Computed values

According to r2SCAN+U, triclinic Bi2FeO8Pd3 [P-1] has a root-mean-square displacement of palladium atoms along a at 298 K of 0.070 Å, a b-axis RMS displacement of Pd at 298 K of 0.063 Å, an rms displacement of Pd along c at 298 K of 0.064 Å, a root-mean-square displacement of oxygen atoms along a at 298 K of 0.086 Å, a b-axis RMS displacement of O at 298 K of 0.077 Å and an rms displacement of O along c at 298 K of 0.079 Å.
According to r2SCAN meta-GGA, orthorhombic BeF4Tl2 [Pnma] has a shortest Be–F bond length of 1.54 Å and a shortest Tl–F bond length of 2.73 Å.
At the r2SCAN meta-GGA level, orthorhombic Li3NbO4 [Pmn21] (remark: without LO-TO splitting) shows a top zone-centre optical mode of 826 cm-1.
According to HSE06 hybrid DFT, PbFCl-type FNdSe has an intrinsic Seebeck coefficient at 900 K of -215 uV/K.
At the r2SCAN meta-GGA level, orthorhombic AsBeGeP [I212121] shows a ⟨ε_static⟩ of 11.5, an average polar phonon energy of 43 meV and a mean phonon energy of 37 meV.
At the r2SCAN meta-GGA level, Li8GeO6 [P63cm] (at 300 K) shows a third- to second-order force ratio F3/F2 in percent at classical thermal displacements of 21, a Γ_4ph as a percentage of Γ_total for heat-carrying phonons of 4 and a 100 × κC/(κP + κC) of 11.
According to r2SCAN meta-GGA, monoclinic BLi3N2 [P21/c] (at 300 K) has a κL along a of 3.0 W/m·K, a κL,b of 2.0 W/m·K and a lattice thermal conductivity κl in the c direction of 2.8 W/m·K.
At the r2SCAN meta-GGA level, tetragonal Au2O4Sr [I41/a] (at 600 K) shows a κL along a of 6.4 W/m·K, a κL,b of 6.4 W/m·K and a lattice thermal conductivity κl in the c direction of 7.9 W/m·K.